We ran r2SCAN meta-GGA on interstitial hydrogen in amorphous indium gallium zinc oxide (In:Ga:Zn = 3:1:2) (total charge 0, r(H–Zn) = 1.73 Å, r(H–In) = 1.87 Å, r(H···O) = 2.36 Å to the nearest O) (remark: a learned potential made the glass) and found that its QB(H) is -0.31 e.
When the reaction Hf(OiPr)4 → Hf(OiPr)3* + OiPr* (Hf(OiPr)4 = tetraisopropoxohafnium) at a full inhibitor layer of acetylacetone (enol) (bound by Hacac → C5H7O2* + ½ H2; 2.7 per nm²) on clean Cu(111) (cell footprint 1.48 nm², gas pressure set to 10 Pa) is calculated with transition-state theory on optB88-vdW//r²SCAN+rVV10 (remark: not checked against measurements; a product has no bond to the surface, and might desorb; an unconfirmed saddle; includes a rearrangement of the surface; the inhibitors move aside, over an unknown barrier; the product can fall back, so it assumes a further step that takes 1 s; with estimated vibrations), the base-10 logarithm of the per-site net rate in s⁻¹ at 150 °C, assuming no competing reactions is 4.1, the base-10 logarithm of the per-site net rate in s⁻¹ at 250 °C, assuming no competing reactions is 2.4 and the base-10 logarithm of the per-site net rate in s⁻¹ at 350 °C, assuming no competing reactions is -0.5.
When CHOH* → CH* + OH* on Si-terminated TaSi2(10-12) is calculated with harmonic transition-state theory on optB88-vdW//rev-vdW-DF2 (remark: the same calculation in rev-vdW-DF2 missed its lab check on barriers; the surface itself rearranges), the log10 k_fwd (s⁻¹) at 200 °C is 8.8, the log10 k_fwd (s⁻¹) at 300 °C is 9.6 and the log10 k_fwd (s⁻¹) at 400 °C is 10.2.
When the initial uptake of Mo(CO)6 after the inhibitor 1-hexyne (100 Pa; a full layer wherever it stays) on bare Mo(110) versus amorphous Si3N4 with 4.3 NH2 and 4.3 NH per nm² (precursor at 10 Pa) is calculated with transition-state theory on r²SCAN+rVV10 (no better than guessing on published processes) (remark: this method missed its lab check on sticking probabilities; first steps on ideal surfaces, not a film's selectivity; one patch of a glass that a learned potential made; the slab has a lower form; this approach missed its lab check on selectivity; uptake on Mo(110) may be too low), the log10 uptake rate on Mo(110) minus log10 uptake rate on Si3N4 at 150 °C is -60.0, the log10 uptake rate on Mo(110) minus log10 uptake rate on Si3N4 at 250 °C is -49.1 and the log10 uptake rate on Mo(110) minus log10 uptake rate on Si3N4 at 350 °C is -41.8.
When the 4H polytype of SiC (P6₃mc) with boron substituted for 2.78% of its carbon atoms (1.3×10²¹ dopants per cm³) (periodic neutral impurity centers of 3m symmetry, pseudo-cubic site with a first shell of 4 Si, pristine r2SCAN lattice vectors, non-SOC calculation) is calculated with r2SCAN meta-GGA (remark: not checked against measurements; another form is close in energy, and other methods may prefer it; its carriers are neither clearly free nor bound; the valence band edge is ill-defined), the computed average minority-spin in-gap impurity band energy relative to the VBM is 0.21 eV, the computed bottom of the in-gap minority-spin impurity band, measured from the valence band maximum is -0.14 eV, the computed highest energy of the dopant-induced gap band in the minority spin channel with respect to the VBM is 0.43 eV, the occupancy of the minority-spin in-gap impurity band is 40 %, the B contribution to the minority-spin impurity band in the band gap is 19 % and the contribution from the neighbours of B to the impurity band in the band gap (minority spin) is 19 %.
When a Cl atom (in ClMoO2; bonded to Mo, and to Ti of the surface) of the adsorbed product of the step MoO2Cl2 → MoO2Cl* + Cl* on clean (100) surface of TiN (at a coverage of 0.86/nm²) is calculated with r²SCAN ΔSCF on r²SCAN+rVV10 geometries (remark: not checked against measurements; the product may have lower forms), the Cl 2p3/2 binding energy plus the adsorbate-free surface's work function minus the 2p3/2 binding energy of Cl bonded to Mo in gaseous MoO2Cl2 is -4.32 eV, the Cl 2p3/2 initial-state shift vs. Mo-bound Cl in MoO2Cl2(g), adsorbate-free surface work function added is -2.01 eV and the final-state effect on the Cl 2p3/2 core-electron binding energy shift from Cl bonded to Mo in gaseous MoO2Cl2, with energy scales aligned by adding the adsorbate-free surface's work function is -2.31 eV.
When gaseous Pt(MeCp) (name: (methylcyclopentadienyl)platinum) is calculated with B2GP-PLYP-D3(BJ)//ωB97X-D3(BJ) (remark: this method's mean absolute error is over its lab check's limit), the IE_ad is 6.67 eV.
When an In atom (bonded to 5 O; 2.69 Å from the defect) at an O vacancy (charge +2; the missing O was bonded to 2 In and 1 Ga; nearest metals Ga at 2.1 Å, In at 2.4 Å, In at 2.7 Å, Ga at 3.0 Å and Ga at 3.4 Å) in amorphous indium-gallium oxide (1:2 In:Ga) is calculated with LAK on r²SCAN geometries (remark: such values missed their lab check, which had only other elements; a learned potential made the glass; the sign means little, as η is near 1), the C_Q(¹¹⁵In) is 369 MHz.
We ran HSE06 on r²SCAN geometries on an O atom (bonded to 3 In and 1 Ga; 3.05 Å from the defect) at interstitial H (charge -1; as a hydroxyl; nearest metals Ga at 2.4 Å, Zn at 2.5 Å, In at 2.5 Å, Zn at 3.0 Å and In at 3.0 Å) in amorphous InGaZnO4 with a low mass density of 4.75 g cm⁻³ (remark: such values missed their lab check; a learned potential made the glass; it may ionize in a larger cell; metals trap two of the electrons, and in HSE06 such forms are almost never as stable as charge +1) and found that its oxygen-17 quadrupolar coupling C_Q is -3.19 MHz.
We ran PBEsol at r²SCAN's lattice on C on Si's site next to a vacancy of Si in alpha-quartz SiO2 (space group P3221) (charge 0, C1 symmetry, local vibrational mode: the 2nd highest of 5, in a phonon gap) (remark: its lab check passed, but had no case like this; may depend on the cell's size and k-points) and found that its ν_harm is 960 1/cm.
When the gas-phase reaction CH3CH2SH + SiH(OSiH3)3 → H2 + Si(OSiH3)3(SCH2CH3) (second reactant: a molecular model of a hydride; surface modeled: silica) is calculated with PBE0-D3(BJ)//ωB97X-D3(BJ) (remark: not checked against measurements), the reaction enthalpy ΔHr (298 K) is -56.7 kJ/mol.
When the gas-phase dissociative electron attachment e⁻ + GaMe3(NCMe) → GaMe3⁻ + MeCN (NCMe: acetonitrile) is calculated with r²SCAN-D4//ωB97X-D3(BJ) (remark: not checked against measurements), the thermodynamic threshold (T = 0 K) is 0.51 eV.
When the perovskite modification of CaHfO3 (biaxially strained (001) film, ε = -2%, space group P21/m, pseudo-cubic frame with a ≤ b) is calculated with PBEsol on r²SCAN+rVV10 geometries (remark: this method missed its lab check), the ε∞ along a is 4.46, the relative permittivity at optical frequencies for E ∥ b is 4.38 and the ε∞ along c is 4.50.
When the reaction O-H* + Si(nPr)(OMe)3 → O-Si(nPr)(OMe)2* + MeOH (first ligand exchange) on hydroxylated (-111) surface of monoclinic HfO2, bearing 2.3 terminal and 2.3 bridging OH groups per square nanometre (1.31 nm² slab cell) is calculated with HSE06-D3(BJ)//r²SCAN+rVV10 (remark: r2SCAN+rVV10 missed its lab check on barriers; a lower path may exist), the Ea (relative to the adsorbed state) is 0.68 eV, the ETS relative to separated reactants is -1.55 eV, the ΔE‡_rev (adsorbed products) is 1.43 eV and the overall energy barrier including desorption (largest rise from any state to a later one) is 1.15 eV.
When the Rh/Rh via interface, fcc (111) on both sides, with 12.4 N atoms/nm² at the interface (written from bottom to top, close-packed rows parallel, upper lead a twin of the lower) is calculated with r²SCAN + Landauer transport (remark: this method missed its lab check on sharp joins of pure metals; an idealized interface; it has moments that may be an artifact), the RA is 0.827 fΩ m², the average reflection probability R is 64.3 % and the area-normalized Landauer conductance is 0.7766 ×10¹⁵ S/m².
We ran r²SCAN+rVV10 on the reaction Si3H8(g) → Si3H7* + H* (dissociative adsorption) at neighbouring atoms of two dimers in one row (bare Si and bare Si) on unpassivated, adsorbate-free Si(001) surface, 2×1 (2.36 nm² slab cell) (remark: other bonds change too) and found that its zero-point energy correction to the reaction energy from the separated reactants to the product is 0.03 eV.
We ran PBE0-D3(BJ)/SMD//B3LYP-D4 on Si-Ge bond breaking by HF2⁻(aq) in SiGe modeled as a SiH(OH)2-GeH3 cluster (3 additional explicit water molecules, 1 M etchant, associative mechanism) (remark: this method missed its lab check) and found that its free energy of the pre-reaction complex with respect to the isolated reactants at 25 °C is 8.1 kJ/mol, its G(TS1) − G(separated reactants) for Si–F formation at 25 °C is 51.0 kJ/mol, its Gibbs free energy at 25 °C of adduct intermediate Int1 referenced to the infinitely separated reactants is 27.4 kJ/mol, its ΔG‡(TS2) with respect to the separated reactants for Si–Ge bond scission at 25 °C is 37.0 kJ/mol, its Gibbs free energy of the second intermediate (bond cleaved, new group on the central atom) relative to the separated reactants at 25 °C is 10.9 kJ/mol and its ΔG(TS3, 3 H transfers) vs. separated reactants at 25 °C is 15.7 kJ/mol.
When the aqueous half-reaction [VOCl(OH)(H2O)3]⁺ + e⁻ ⇌ [VOCl(OH)(H2O)2] + H2O is calculated with ωB97M-V/C-PCM//B3LYP-D4 with no outer waters and a literature proton hydration energy (remark: the same calculation in ωB97M-V/SMD missed its lab check), the standard reduction potential vs. SHE is 1.78 V.
We ran rev-vdW-DF2 on the reaction TiBr3(a) → TiBr2(a) + Br(a) on Al-terminated γ-TiAl(110) (remark: this method puts whole depositions too far uphill) and found that its reaction energy with each species adsorbed separately is 0.26 eV.
When the Si-N bond-breaking reaction in wet etching of silicon nitride by aqueous HF plus H3O⁺ (cluster model Si(NHSiH3)(OH)2-NHSiH3) (microsolvated by 3 additional H2O, c(preassociated etchant) = 1 mol/L, associative path) is calculated with ωB97M-V/SMD//B3LYP-D4 (remark: this method missed its lab check; the change with temperature is unreliable; rough, as its top isn't a saddle; ωB97M-V's Si-N barriers are far below those from measured etch rates), the ΔG‡(80 °C, largest rise from reactants or any earlier minimum) is 38.4 kJ/mol and the log10 of the pseudo-first-order Eyring rate constant per bond in s⁻¹ at 80 °C and 1 mol/L preassociated etchant is 7.2.
When pseudomorphic Cu/Zn(0001) is calculated with r²SCAN+rVV10 (remark: this method missed its lab check on wetting), the energy change per atom on transferring metal from its unstrained bulk to monolayer 1 (negative when it wets) is 0.43 eV, the energy per atom to add ML 2, referenced to strain-free bulk metal is -0.01 eV, the energy per atom to add ML 3, referenced to strain-free bulk metal is 0.02 eV, the γ(1 ML/substrate) − γ(bare substrate), with μ_metal = E_bulk is 1.19 J/m2, the −E_ads per atom for the first monolayer, relative to free atoms (positive = bound) is 3.71 eV and the energy cost per atom of placing the first monolayer in the second layer, with the substrate's top layer above it is -0.47 eV.
We ran DFT (PBEsol) on the Al adatom on the Sc-terminated C15 Al2Sc(100) surface (lowest-energy termination, no surface reconstruction) (remark: not checked against measurements; this ideal face wouldn't be stable in equilibrium) and found that its effective formation energy E_f,eff at T = 300 °C, referenced to the stoichiometric bulk is 0.15 eV.
We ran DFT (PBEsol) on O_i in β-trisilicon tetranitride (charge state q = 0) and found that its shortest O–N interatomic distance is 1.51 angstrom, its radial force constant of the shortest O–N pair is 18.5 eV/Å², its shortest O–Si interatomic distance is 1.81 angstrom and its radial force constant of the shortest O–Si pair is 8.1 eV/Å².
When the gas-phase ion-pair formation e⁻ + VMe2 → VMe⁺ + CH3⁻ + e⁻ is calculated with PBE0-D3(BJ)//ωB97X-D3(BJ) (remark: not checked against measurements; a structure keeps a stray imaginary mode), the thermodynamic threshold (T = 0 K) is 9.25 eV.
We ran r²SCAN with HSE06 band edges on interstitial Pt in diamond-cubic Ge (space group Fd-3m) (with the pure elements as reservoirs) (remark: an unsure finite-size correction; a lower state may be missing; not checked against measurements) and found that its defect formation energy at mid-gap is 1.70 eV and its most stable charge state with the Fermi level at midgap is 0.00 e.
When the gas-phase reaction Hf(NMe2)3(Me-amd) → Hf(NMe2)2(Me-amd) + NMe2 (Me-amd: N,N'-dimethylacetamidinato) is calculated with ωB97M(2)//PBE0-D3(BJ) (remark: not checked against measurements), the reaction enthalpy for bond cleavage at 298 K is 396.4 kJ/mol.
When CH3NC(CH3)NC/Ir(111) is calculated with r²SCAN+rVV10//rev-vdW-DF2 (remark: the same calculation in rev-vdW-DF2 missed its lab check), the energy of formation from CH4(g), NH3(g) and H2(g) is 4.29 eV.
We ran CCSD(T)//ωB97X-D3(BJ) on gaseous AsHMe (name: hydrido(methyl)arsenic) and found that its IE_ad is 8.50 eV.
When adsorbed atomic Cl on H_fcc/Ru(0001) at θ_H = 1 (at a coverage of 0.99/nm²) is calculated with r²SCAN on r²SCAN+rVV10 geometries, the work function of the adsorbate-covered surface is 5.01 eV.
We ran ωB97M-V/SMD//B3LYP-D4 on the aqueous cleavage of the Hf-O bond of Hf(OH)3-OTi(OH)3 (a cluster model of doped or mixed HfO2) by H2O2 (keeping its O-O bond) (3 added explicit waters, c(etchant) = 1 mol/L, via initial addition of the new group to the metal) (remark: this method missed its lab check; includes the metal's uptake of water; the metal may hold too few waters; forms with a further bridge, which can be much lower, were left out) and found that its free energy of the product complex with respect to the isolated reactants at 25 °C is -18.4 kJ/mol.
When the gas-phase dissociative electron attachment e⁻ + SeH(OtBu) → SeH⁻ + OtBu is calculated with PBE0-D3(BJ)//ωB97X-D3(BJ) (remark: not checked against measurements), the thermodynamic threshold (T = 0 K) is 0.02 eV.
When layered hexagonal (held flat) AlN with Zn on 18.8% of the cation sites and compensating vacancies on 6.25% of the N sites (stress-free, one quasi-random Al39Zn9N45 cell) is calculated with DFT-LDA (remark: not checked against measurements), the a-axis length is 3.314 angstrom and the lattice parameter c is 4.148 angstrom.